Q: What does r²SCAN+rVV10 with HSE06 band edges give for Ba1 Cu1 Se3 Y1 [Cmcm]?
A: The p type limit above valence band is -0.50 eV and the n type limit below conduction band is 0.45 eV.

Task: estimate the HSE06 result for nitrogen interstitial migration in zinc-blende boron arsenide (q = +1).
Answer: migration barrier (in all three dimensions) 1.72 eV

Task: estimate the HSE06 result for the (101) surface of Ca1 F8 Sr1 Zn2 [I-4] (terminated by CaF over F, from the bulk band edges).
Answer: electron affinity 1.03 eV

Q: What does HSE06 give for aluminum on the germanium site in F2 Ge2 Ho3 Li1 O8 [C2/c] (remark: 4f levels left out)?
A: The transition level above valence band (0/-1) is 1.20 eV and the transition level below conduction band (0/-1) is 4.98 eV.